Calculations on a near-interface Si vacancy with added H at Si4O5N2 on Si(001) (1.0 Å deep in Si, measured from interface 1) with r2SCAN meta-GGA (remark: one site in one model; the passivant doesn't stay bonded at the defect; the defect moves or rebonds away from this site; not checked against measurements) yield a binding energy ΔE_b at E_F − E_V(Si) = 0 (reference: H interstitial 5.5 Å into the Si, positive for a bound state) of 2.08 eV and a binding energy E_b vs. H_i located 5.5 Å into the Si (E_F at mid-gap of Si, positive = bound) of 2.26 eV.